With PBE+D3(BJ), we obtain for WMo2ReS8 (P-6m2) (+2.4% equibiaxial strain in (0001), other strain components zero) a mean distance to the nearest neighbour of 2.411 Å, a shortest distance from Mo to its first shell of neighbours of 2.417 Å and a longest distance from Mo to its first shell of neighbours of 2.417 Å.
With PBE, we obtain for a sheet of Sc2Se2Te (strained -1.5% along both in-plane axes) a mean distance to the nearest neighbour of 2.741 Å, a height between the outermost atoms of 6.565 Å, a shortest distance from Sc to its first shell of neighbours of 2.617 Å and a longest distance from Sc to its first shell of neighbours of 2.870 Å.
With PBEsol, we obtain for Bi2MnFeO6 (R3) (+3% biaxial strain in the (0001) plane, other dimensions held) a mean distance to the nearest neighbour of 2.042 Å, a shortest distance from O to its first shell of neighbours of 1.954 Å and a longest distance from O to its first shell of neighbours of 2.150 Å.
With PBE, we obtain for MoVP2 (Imm2) (at the lattice parameters of NbVP2) a mean distance to the nearest neighbour of 2.468 Å and a mean distance from the Mo site to its 6 nearest neighbours of 2.500 Å.
Calculations on K2CuAs (Cmcm) (-2.25% biaxial strain in the (001) plane, other dimensions held) with PBE yield a mean distance to the nearest neighbour of 2.849 Å, a shortest distance from Cu to its first shell of neighbours of 2.346 Å and a longest distance from Cu to its first shell of neighbours of 2.346 Å.
With PBEsol, we obtain for stannous selenide (Fm-3m) (at the lattice parameters of GeSe) a mean distance to the nearest neighbour of 2.778 Å and a mean distance from the Sn site to its 6 nearest neighbours of 2.778 Å.
Calculations on NiPt (Pm-3m) (at the lattice parameters of NiAl) with PBEsol yield a mean distance to the nearest neighbour of 2.480 Å and a mean distance from the Pt site to its 8 nearest neighbours of 2.480 Å.
With PBEsol, we obtain for Pt3Fe (Cmmm) (+4.5% biaxial strain in the (001) plane, other dimensions held) a mean distance to the nearest neighbour of 2.742 Å, a shortest distance from Fe to its first shell of neighbours of 2.742 Å and a longest distance from Fe to its first shell of neighbours of 2.838 Å.
Calculations on Zn3S4 (Fd-3m) (on the lattice of Co3S4) with PBE yield a mean distance to the nearest neighbour of 2.150 Å and a mean distance from the Zn site to its first shell of neighbours of 2.229 Å.
With PBEsol, we obtain for ScYN2 (P3m1) (at the lattice parameters of ScInN2) a mean distance to the nearest neighbour of 2.081 Å and a mean distance from the Y site to its 4 nearest neighbours of 2.177 Å.
With PBEsol, we obtain for defect chalcopyrite zinc selenogallate (applied [110]–[001] shear of +0.75%) a mean distance to the nearest neighbour of 2.434 Å, a shortest distance from Ga to its first shell of neighbours of 2.430 Å and a longest distance from Ga to its first shell of neighbours of 2.438 Å.
With PBEsol, we obtain for Ge2SSe (Pmm2) (on the lattice of Sn2SSe) a mean distance to the nearest neighbour of 2.624 Å and a mean distance from the Ge site to its 6 nearest neighbours of 2.959 Å.
Calculations on a sheet of BiSbS3 with PBE yield a mean distance to the nearest neighbour of 2.729 Å, a height between the outermost atoms of 6.599 Å, a lattice constant a of 3.987 Å, a lattice constant b of 6.914 Å and a mean distance from the S site to its first shell of neighbours of 2.834 Å.
With PBE, we obtain for WCrO6 (P4/nmm) (on the lattice of WMoO6) (remark: doubtful) a mean distance to the nearest neighbour of 1.753 Å and a mean distance from the Cr site to its 5 nearest neighbours of 1.792 Å.
With PBE, we obtain for ZnTiCSe (R3m) (at the lattice parameters of ZnTiCS) a mean distance to the nearest neighbour of 2.054 Å and a mean distance from the Se site to its 4 nearest neighbours of 2.486 Å.
Calculations on CrMoO6 (P42_12) (at the lattice parameters of WMoO6) with PBEsol (remark: doubtful) yield a mean distance to the nearest neighbour of 1.761 Å and a mean distance from the Cr site to its 5 nearest neighbours of 1.808 Å.
Calculations on NiCuZn2 (Pmmm) (+2.4% biaxial strain in the (010) plane, other dimensions held) with PBE yield a mean distance to the nearest neighbour of 2.589 Å, a shortest distance from Cu to its first shell of neighbours of 2.630 Å and a longest distance from Cu to its first shell of neighbours of 2.782 Å.
With PBEsol, we obtain for a sheet of HfSeO (strained +0.5% along both in-plane axes) a mean distance to the nearest neighbour of 2.298 Å, a height between the outermost atoms of 2.520 Å, a shortest distance from Hf to its first shell of neighbours of 2.132 Å and a longest distance from Hf to its first shell of neighbours of 2.132 Å.
Calculations on GaVO2Se2 (P-6m2) (at the lattice parameters of InVO2Se2) with PBE+D3(BJ) yield a mean distance to the nearest neighbour of 2.415 Å and a mean distance from the Ga site to its 6 nearest neighbours of 2.840 Å.
With PBEsol, we obtain for NaYIr5Cu5 (Cmm2) (on the lattice of NaYIr5Au5) a mean distance to the nearest neighbour of 2.662 Å and a mean distance from the Cu site to its first shell of neighbours of 2.837 Å.
Calculations on a sheet of NbSeI2 (strained +1.2% along both in-plane axes) with PBEsol yield a mean distance to the nearest neighbour of 2.559 Å, a height between the outermost atoms of 4.438 Å, a shortest distance from Se to its first shell of neighbours of 2.299 Å and a longest distance from Se to its first shell of neighbours of 2.299 Å.
Calculations on MoSiC2 (R3m) (+2.4% equibiaxial strain in (10-10), other strain components zero) with PBE yield a mean distance to the nearest neighbour of 1.965 Å, a shortest distance from C to its first shell of neighbours of 1.894 Å and a longest distance from C to its first shell of neighbours of 2.047 Å.
With PBE, we obtain for 2H-indium monoarsenide (+3% equibiaxial strain in (0001), other strain components zero) a mean distance to the nearest neighbour of 2.713 Å, a shortest distance from In to its first shell of neighbours of 2.713 Å and a longest distance from In to its first shell of neighbours of 2.732 Å.
With PBEsol, we obtain for rock-salt CsCl (Fm-3m) (+2% uniaxial strain along [110], other dimensions held) a mean distance to the nearest neighbour of 3.444 Å, a shortest distance from Cs to its first shell of neighbours of 3.444 Å and a longest distance from Cs to its first shell of neighbours of 3.479 Å.
With PBE, we obtain for YScPb (I4/mmm) (-2.25% equibiaxial strain in (001), other strain components zero) a mean distance to the nearest neighbour of 3.112 Å, a shortest distance from Y to its first shell of neighbours of 3.169 Å and a longest distance from Y to its first shell of neighbours of 3.592 Å.
Calculations on a sheet of BiInSeTe2 with PBE yield a mean distance to the nearest neighbour of 2.979 Å, a height between the outermost atoms of 6.954 Å, a lattice constant a of 4.274 Å and a mean distance from the In site to its 6 nearest neighbours of 2.961 Å.
With PBEsol, we obtain for TiTaRu2 (P4/mmm) (applied [100]–[001] shear of +3%) a mean distance to the nearest neighbour of 2.634 Å, a shortest distance from Ru to its first shell of neighbours of 2.616 Å and a longest distance from Ru to its first shell of neighbours of 3.265 Å.
Calculations on VSi (Amm2) (ε = +1% along [001], all other strain components zero) with PBE yield a mean distance to the nearest neighbour of 2.536 Å, a shortest distance from Si to its first shell of neighbours of 2.536 Å and a longest distance from Si to its first shell of neighbours of 2.989 Å.
Calculations on Ti3VO8 (Cmmm) (+2.4% equibiaxial strain in (001), other strain components zero) with PBEsol yield a mean distance to the nearest neighbour of 1.936 Å, a shortest distance from V to its first shell of neighbours of 1.913 Å and a longest distance from V to its first shell of neighbours of 2.001 Å.
Calculations on Mg5HgTe6 (P3m1) (at the lattice parameters of Cd5HgTe6) with LDA yield a mean distance to the nearest neighbour of 2.766 Å and a mean distance from the Mg site to its 4 nearest neighbours of 2.765 Å.
Calculations on ordered RbCl0.8I0.2 (P4/mmm) (at the lattice parameters of Cs5Cl4I) with PBE yield a mean distance to the nearest neighbour of 3.522 Å and a mean distance from the Rb site to its first shell of neighbours of 3.666 Å.
Calculations on ordered In0.25Ga0.75Te (P3m1) (ε = +2% along [1-100], all other strain components zero) with PBE+D3(BJ) yield a mean distance to the nearest neighbour of 2.636 Å, a shortest distance from In to its first shell of neighbours of 2.620 Å and a longest distance from In to its first shell of neighbours of 2.832 Å.